Simulation summary

Crystal	Case	Method	Smallest bond length r(W–O) to a ligand carboxyl group [Å]	d$_{max}$(W–O_carboxyl) [Å]	Bond distance between tungsten and the oxo oxygen [Å]	r(W-OH) [Å]	r(W–O$_{water}$) [Å]
[WO$_{2}$(C$_{3}$H$_{3}$O$_{4}$)(OH)(H$_{2}$O)] dissolved in water	distorted octahedral, singlet, ligand bound by 2 carboxyl O, protonated at carboxyl O; ligand, in any protonation state: malonate	B3LYP-D4/C-PCM with no outer waters	2.017	2.305	1.731	1.911	2.322